| compound | symmetry | theory | result | experiment |
|---|---|---|---|---|
| rhombohedral CsYIn2I6 | R3 | PET-OMat-S (machine-learned potential) | Hill-averaged shear modulus G_H 2.00 GPa; Young's modulus E in the Hill approximation 5.59 GPa; C11 11.33 GPa; C12 9.20 GPa; C13 7.03 GPa; C33 11.27 GPa | - |
| CuGe4SSe4 | R3m | PET-OMat-S (machine-learned potential) | Hill-averaged shear modulus G_H 7.14 GPa; Young's modulus E in the Hill approximation 19.68 GPa; C11 80.87 GPa; C12 37.99 GPa; C13 15.75 GPa; C33 18.46 GPa | - |
| ScYN2 | P2/m | PET-OMAD-S (machine-learned potential) | Hill-averaged shear modulus G_H 132.5 GPa; Young's modulus E in the Hill approximation 316.1 GPa; VRH Poisson's ratio 0.193; v_L (polycrystal) 8.124 km s⁻¹; transverse wave speed c_T in a polycrystalline solid 5.013 km s⁻¹; Debye temperature from elastic constants 704.8 K | - |
| ZnRuGa | Cmcm | MACE-MPA-0 (machine-learned potential) | Hill-averaged shear modulus G_H 51.73 GPa; Young's modulus E in the Hill approximation 134.2 GPa; VRH Poisson's ratio 0.297; v_L (polycrystal) 4.419 km s⁻¹; transverse wave speed c_T in a polycrystalline solid 2.374 km s⁻¹; Debye temperature from elastic constants 325.6 K | - |
| cubic Zr3InB | Pm-3m | PET-MAD-S 1.6 (machine-learned potential) | Hill-averaged shear modulus G_H 63.98 GPa; Young's modulus E in the Hill approximation 162.6 GPa; C11 246.6 GPa; C12 54.14 GPa; C44 48.42 GPa; VRH Poisson's ratio 0.271 | - |
| tetragonal GaP | P42/mnm | PBEsol | Hill-averaged shear modulus G_H 37.57 GPa; Young's modulus E in the Hill approximation 97.05 GPa; C11 114.0 GPa; C12 61.88 GPa; C13 46.44 GPa | GaP (F-43m): shear modulus 56.5 GPa, Young's modulus 140 GPa |
| Ta5Mo2 | I4/mmm | PET-OMAD-S (machine-learned potential) | Hill-averaged shear modulus G_H 44.52 GPa; Young's modulus E in the Hill approximation 124.2 GPa; C11 273.5 GPa; C12 164.0 GPa; C13 154.0 GPa; C33 271.6 GPa | - |
| rhombohedral CuGeAsS | R3m | PET-MAD-S 1.6 (machine-learned potential) | Hill-averaged shear modulus G_H 34.49 GPa; Young's modulus E in the Hill approximation 88.67 GPa; C11 122.0 GPa; C12 48.09 GPa; C13 33.64 GPa; C33 145.8 GPa | - |